First-principles data

r2SCAN run on polar orthorhombic (Pca21) ZrO2 with Sc on 12.5% of the cation sites and compensating vacancies on 3.12% of the O sites, stress-free, one quasi-random Zr28Sc4O62 cell, single domain, axis 1 the long one and 3 along the polarization as counted from fluorite (remark: not checked against measurements; the polar phase is strongly distorted) finished: piezoelectric constant d31 = 2.7 pm/V, piezoelectric constant d32 = -5.2 pm/V, piezoelectric constant d15 = -0.1 pm/V, piezoelectric constant d24 = 12.8 pm/V
transition-state theory on HSE06-D3(BJ)//r2SCAN+rVV10 run on amorphous HfO2 surface bearing 6.7 OH groups per nm², reaction O-H* + ZrCp(NMe2)3 → O-Zr(C5H5)(NMe2)2* + HNMe2 (ZrCp(NMe2)3 = (cyclopentadienyl)tris(dimethylamido)zirconium), surface cell area 1.19 nm², p = 10 Pa (remark: r2SCAN+rVV10 missed its lab check on sticking probabilities; an upper limit; includes a rearrangement of the surface; no saddle was found; one patch of a glass that a learned potential made) finished: log10 of the net rate per site in s⁻¹, ignoring competing reactions (150 °C) = 4.2, log10 of the net rate per site in s⁻¹, ignoring competing reactions (250 °C) = 4.1, log10 of the net rate per site in s⁻¹, ignoring competing reactions (350 °C) = 4.1, log10 of the net rate per site in s⁻¹, ignoring competing reactions (450 °C) = 4.0
ωB97X-D3(BJ) run on gaseous W(CO)4(OH2)⁺, doublet, cation of: aquatetracarbonyltungsten finished: largest C-W-O angle = 137 degrees
harmonic transition-state theory on RPBE//rev-vdW-DF2 run on the reaction Ir(CH2CHCHCH2)* + O* → Ir* + CH2CHCH(CH2)O* on Ir(111) (remark: the saddle is only one stage's, and another may be higher; a much lower path may exist; DFT didn't follow the whole path) finished: log10 of the forward rate constant in s⁻¹ (200 °C, per site at unit coverages) = -11.5, log10 of the forward rate constant in s⁻¹ (300 °C, per site at unit coverages) = -7.3, log10 of the forward rate constant in s⁻¹ (400 °C, per site at unit coverages) = -4.4, log10 of the backward rate constant in s⁻¹ (300 °C, per site at unit coverages) = 6.8